[DFT-r2SCAN] BaOs2O6 in P4/mmm: net magnetic moment μ = 0.00 μB per atom
[DFT-r2SCAN] Fe7Co8Sb in Pm-3m: bulk elastic modulus = 185 GPa
[r2SCAN+rVV10] CdIn2SnSb4 in Pmn2_1: bulk elastic modulus = 45 GPa
[DFT-r2SCAN] ScNi3B in Pm-3m, (111) slab, treated as non-magnetic: work function = 4.39 eV
[DFT-r2SCAN] FeSe (iron selenide) in P4_2/mnm: ΔEf = -0.30 eV atom⁻¹ [measured: FeSe (phase not stated): formation enthalpy = -16.5 kcal/mol (298 K, precipitated)]
[r2SCAN+U] PtTiF4 in P2_1/m (remark: the magnetic order is undecided): net magnetic moment μ = 0.07 μB per atom
[r2SCAN+rVV10] Bi2CuInO6 in Pbca: calculated band-gap energy = 0.50 eV
[DFT-HSE06] ScOsO4 in I-4m2: calculated band-gap energy = 1.77 eV